DFT results

[r2SCAN+rVV10] CdZnS2 [I-42d, tetragonal]: volume = 22.0 Å³/atom
[DFT-r2SCAN] Co3InSnS2 [R-3m], (0001) surface, no spin (remark: may be polar): surface energy = 0.99 J/m2
[TASK] InO(NO3) [R-3, rhombohedral]: theoretical band gap = 3.76 eV
[DFT-r2SCAN] Ca2AuIn8 [P4/mmm, tetragonal], (1 1 3)-oriented surface: work function = 3.80 eV
[DFT-r2SCAN] Li5GeP3 [Imm2, orthorhombic], (1 0 1)-oriented surface (remark: may be polar): surface energy = 0.46 J/m2
[r2SCAN+rVV10] silicon phosphide [P-3m1, trigonal]: shear modulus = 27 GPa, Young's modulus = 66 GPa
[r2SCAN+U] Cu2Pd3O5 [Cccm, orthorhombic]: largest atomic moment = 0.64 μB, magnetisation = 0.00 T, lead of parallel spins over the best other order = -34 meV per magnetic atom
[DFT-r2SCAN] Ti2TlC MAX phase: shear modulus = 96 GPa, Young's modulus = 234 GPa
[DD-r2SCANH with spin-orbit coupling] CsLiMg3Bi2Se [Aem2, orthorhombic]: excess of the least direct gap over the band gap by DD-r2SCANH = 0.00 eV
[DFT (LDA)] CaSn3 [Pm-3m, cubic]: bulk modulus = 56 GPa
[r2SCAN+U] AlTi3B6O16 [Cm, monoclinic] (remark: the magnetic order is undecided): magnetic moment = 0.04 μB/atom
[DFT-r2SCAN] CoNi3Si8 [Pm-3m, cubic], (1 1 1)-oriented surface, spin-restricted: work function = 4.83 eV
[DFT-r2SCAN] Y2TaIr2PtSb3 [I-4m2, tetragonal]: magnetic moment = 0.00 μB/atom
[Boltzmann equation in r2SCAN+rVV10] Ta2CS2 [P3m1], temperature: 300: mean width of the phonons, as a share of their frequency, in r2SCAN with dispersion forces at 300 K = 0.2 %, share of the lattice thermal conductivity that is tunnelling between modes at 300 K by the Boltzmann equation in r2SCAN = 0.04 %
[PBEsol+U] PdU2S4 [Fdd2]: electronic permittivity = 14.63, lowest optical vibration = 57 cm⁻¹, highest vibration at Γ, with the longitudinal shift = 332 cm⁻¹, largest principal refractive index = 4.31, mean Born charge of Pd = -1.42 e
[HSEsol] Cu3Sn2Si3P6 [I-43m, cubic]: theoretical least direct gap = 0.48 eV, density = 4.71 g/cm³, energy above competing phases = 47 meV/atom
[r2SCAN, of the electrons alone, at long wavelengths] lithium indium telluride [Pna2_1, orthorhombic]: birefringence = 0.047, refractive index = 2.515
[Boltzmann equation in PET-MAD, on a structure that the potential relaxed and DFT didn't] Ru2TaIn [Fm-3m, cubic], temperature: 300: mean width of the phonons, as a share of their frequency, at 300 K by the Boltzmann equation in a learned potential = 0.40 %, share of the lattice thermal conductivity that is tunnelling between modes at 300 K by the Boltzmann equation in a learned potential = 0.78 %, share of the heat-carrying phonons' scattering that is by four-phonon collisions at 300 K by the Boltzmann equation in a learned potential = 6.3 %, free path beyond which half of the heat is carried at 300 K by the Boltzmann equation in a learned potential = 34.7 nm
[DFT-r2SCAN] Ba3MoN4 [P-42_1c, tetragonal], (1 1 2)-oriented surface (remark: perhaps lowered by a distortion): surface energy = 0.58 J/m2
[r2SCAN+rVV10] Cd3Si6As8 [P4_332, cubic]: density = 4.58 g/cm³, energy above competing phases = 12 meV/atom, cohesive energy = 3.52 eV/atom
[DFT-r2SCAN] La2YMg2 [R-3m, rhombohedral], (11-20)-oriented surface: surface energy = 0.86 J/m2
[Boltzmann equation in r2SCAN+rVV10] AuAlTe2 [I-42d, tetragonal], temperature: 300: mean width of the phonons, as a share of their frequency, at 300 K by the Boltzmann equation in r2SCAN = 12.99 %
[Boltzmann equation in the hybrid HSE06] KVO2 [C2/m, monoclinic], temperature: 300 (remark: without scattering by spins): mean lattice thermal conductivity at 300 K by the Boltzmann equation in HSE06 = 8.55 W/(m K), lattice thermal conductivity in HSE06 at 300 K in the worst direction = 6.75 W/(m K), ratio of the lattice thermal conductivity in HSE06 at 300 K in the best direction to that in the worst = 1.5
[DFT-r2SCAN] NiInCr4S8 [F-43m, cubic]: density = 4.18 g/cm³, energy above competing phases = -26 meV/atom, cohesive energy = 4.13 eV/atom